formula  method  remark  distance to the nearest Ir atom (at its lowest site) [Å]  height above the clean surface's outermost atom (at its lowest site) [Å]  Bader charge (at its lowest site) [e]  magnitude of its Hirshfeld spin moment (at its lowest site) [μB]
a single Ir adatom on Ir(111) with Pb in a quarter of its top layer  r²SCAN+rVV10  a lower site may have been missed; the adatom is metastable, as it's lower once it enters or rearranges the surface; the added element's arrangement is assumed  2.49  0.94  -0.31  0.51